First-principles data

With r2SCAN on r2SCAN+rVV10 geometries, we obtain for a surface Ti atom (bonded to 5 N, and to N of the adsorbate; level with the adsorbate-free surface's top heavy atom; one of 3 alike) beside intact adsorbed ZrCp(NMe2)3 on clean TiN(100) (θ = 0.86 nm⁻²) a Bader effective charge of titanium in the ground state of 1.87 e, a Bader charge of Ti with the core hole (hole charge included) of 1.49 e and a range of initial-state Ti 2p3/2 core-level shifts among like atoms (max − min) of 0.24 eV.

Calculations on a surface Ti atom (bonded to H and 7 Si, and to C and Al of the adsorbate; 0.1 Å above the adsorbate-free surface's top heavy atom) beside reacted AlMe2Cl (inserted into a surface bond) on clean C54 TiSi2(001) surface (θ = 0.64 nm⁻²) with r2SCAN on r2SCAN+rVV10 geometries (remark: the thin slab distorts; the surface is metastable, as it has a lower form; other products may be lower) yield a Bader effective charge of titanium in the ground state of 1.27 e and a Bader charge of Ti with the core hole (hole charge included) of 0.87 e.

Calculations on a surface Ti atom (bonded to 5 O, and to Cl of the adsorbate; 0.7 Å below the adsorbate-free surface's top heavy atom) beside intact adsorbed MoO2Cl2 on bare TiO2 anatase (101) surface (θ = 0.86 nm⁻²) with r2SCAN on r2SCAN+rVV10 geometries (remark: partly dissociated, with a bond stretched by over 18%) yield a Bader effective charge of titanium in the ground state of 2.30 e and a Bader charge of Ti with the core hole (hole charge included) of 2.07 e.